{"compound": "Ag impurity at the fcc Cu Σ9[11̄0](111)/(1̄1̄5) asymmetric tilt grain boundary", "system": "one solute atom per 1.00 nm²", "method": "DFT-r2SCAN", "remark": "only its sign was checked against measurements", "Rice-Wang ΔW_sep per solute, most favorable free-surface site on either side of the fracture (< 0 embrittling) [eV]": -0.33, "change in work of separation per unit area (solute at its most stable site on either fracture surface) [J m-2]": -0.05}
{"compound": "S at the Σ5 symmetric tilt grain boundary with [001] tilt axis and (210) GB plane in bcc Mo", "system": "one solute atom per 0.89 nm²", "method": "DFT-r2SCAN", "remark": "only its sign was checked against measurements", "ΔW_sep per solute atom (Rice-Wang), as-cleaved solute site, negative for embrittlement [eV]": -1.77, "W_sep(segregated) − W_sep(clean), as-cleaved solute position [J m-2]": -0.32}